First-principles data

When the H$_{i}$-Ga$_{Ti}$ associate in rutile (TiO$_2$) (in the q = 0 charge state) is calculated with r2SCAN (remark: such values missed their lab check, which had only other elements), the Ti 2p E$_B$(defective) − E$_B$(pristine) in the initial-state picture for an atom 2.5 Å from the defect centre is -0.10 eV, the initial-state Ti 2p BE shift vs. pristine bulk (one atom at 2.9 Å from the defect center, lower-valued of 2 distinct environments there) is -0.22 eV, the initial-state Ti 2p core-level binding energy shift relative to the pristine crystal for an atom 2.9 Å from the defect center (higher value of 2 inequivalent site types at that distance) is -0.11 eV, the Ti 2p E$_B$(defective) − E$_B$(pristine) in the initial-state picture for an atom 3.4 Å from the defect centre is -0.10 eV and the Ti 2p E$_B$(defective) − E$_B$(pristine) in the initial-state picture for an atom 3.8 Å from the defect centre is -0.03 eV.